DFT results

When an O atom (bonded to 2 In, 1 Ga and 1 Zn; 2.60 Å from the defect) at an O vacancy holding two H (charge 0; as two H on metals; the missing O was bonded to 2 In and 2 Zn; nearest metals Zn at 2.1 Å, In at 2.2 Å, Zn at 2.6 Å, In at 3.2 Å and Ga at 3.4 Å) in underdense amorphous InGaZnO4 of density 5.24 g/cm³ is calculated with r2SCAN (remark: such values missed their lab check; a learned potential made the glass; includes a lasting rearrangement of the glass), the oxygen-17 quadrupolar coupling C_Q is -1.30 MHz and the electric field gradient asymmetry parameter is 0.48.